r²SCAN predicts that Ta3V3Se4 (space group Amm2, no. 38) (remark: doubtful: it includes the strain energy of another functional's geometry) has an energy of mixing from Ta3Se2 and V3Se2 in the I4/mmm structure of 19.46 meV/atom.
r²SCAN gives AlNbO4 (space group P2/c) (+1% biaxial strain in the (100) plane) a static dielectric constant of 23. When unstrained AlNbO4 (C2/m) is measured, the static permittivity is 12 (ceramic, microwave frequency).
vdW-DF3-opt2 gives ZrAl2 (space group P6/mmm, no. 191) a density of states within about 0.2 eV of the Fermi level of 0.400 states/eV per atom and a mean Fermi velocity of 6.186 10⁵ m/s.
r²SCAN predicts that cubic perovskite SrFeO3 (space group Pm-3m, no. 221) ((110) plane strained biaxially by -3%) has a volume of 11 Å³ per atom.
r²SCAN gives beta1-Cu3Al (space group Fm-3m) (+2% uniaxial strain along [001]) (remark: doubtful: the k-mesh, or the interpolation on it, may be too coarse) an energy relative to the unstrained cell of 0.990 meV/atom and a uniaxial stress, positive in tension of 0.613 GPa.
PET-OMAD-S (machine-learned potential) gives CdZn3S3Te (space group Cm) (+1.5% uniaxial strain along [100]) a lowest optical phonon at the zone centre (negative if imaginary) of 34.51 cm⁻¹.
PBEsol predicts that Li4OBrI (space group I4mm) has a bulk modulus of 28 GPa.
r²SCAN predicts that MgZn2S2Te (space group P3m1, no. 156) has a volume of 24 Å³ per atom.
HSEsol predicts that Ta4Cu3AgAl4 (space group P2/m, no. 10) has a volume of 15 Å³ per atom.
PBEsol gives Cr4AlInB4 (space group C2/m, no. 12) a longitudinal speed of sound in a polycrystal of 7.787 km/s, a transverse speed of sound in a polycrystal of 4.520 km/s and an elastic Debye temperature of 695.8 K.
HSE06 gives Ti2Rh (space group I4/mmm, no. 139) a calculated band gap of 0.0 eV. Measurements on Ti2Rh (phase not stated) find a band gap of 0 eV (a metal, no gap).
r2SCAN+rVV10 gives Co3NiGeSi3 (space group R3, no. 146) a formation energy of -0.4 eV per atom.
PET-OMAD-S (machine-learned potential) gives Ga5AlN6 (space group P3m1) a volume of 11 Å³ per atom.
SevenNet-l3i5 (machine-learned potential) gives TaRuNiZn (space group F-43m, no. 216) (remark: without LO-TO splitting) a highest zone-center phonon of 188 cm⁻¹.
PET-OMAD-S (machine-learned potential) gives Sc2MoAlGa2 (space group C2/m) a transverse speed of sound in a polycrystal of 3.133 km/s and an elastic Debye temperature of 401.9 K.
r2SCAN+D3(BJ) gives SrCa5Ga4As8 (space group C2, no. 5) an electron effective mass of 0.35 electron masses.